Simulation summary

With rev-vdW-DF2 with HSE06 band edges, we obtain for Si_i in Al7BN8 [Cm] (ordered alloy, elemental reference states for all atomic chemical potentials) (remark: a lower state may be missing; not checked against measurements) an E_form (E_F at midgap) of 2.40 eV and an equilibrium charge state for a mid-gap Fermi level of 2 e. With HSE, we obtain for H_i in rhombohedral barium titanate [R3m] (each chemical potential set to the energy per atom of the pure element) (remark: a lower state may be missing; not checked against measurements) an E_form (E_F at midgap) of -0.28 eV. With r2SCAN+rVV10 with HSE06 band edges, we obtain for Au_Al in zinc-blende aluminum antimonide (each chemical potential set to the energy per atom of the pure element) (remark: not checked against measurements) an E_form (E_F at midgap) of 1.60 eV and an equilibrium charge state for a mid-gap Fermi level of -1 e. With HSE, we obtain for Ge_In in indium aluminum arsenide (InAl3As4) [P-43m] (ordered alloy, elemental reference states for all atomic chemical potentials) (remark: a lower state may be missing; not checked against measurements) an E_form (E_F at midgap) of 0.84 eV, an equilibrium charge state for a mid-gap Fermi level of 1 e, a ΔE_f(q = +1) with the Fermi energy at the VBM of -0.24 eV and a ΔE_f(q = -1) with the Fermi energy at the VBM of 3.66 eV.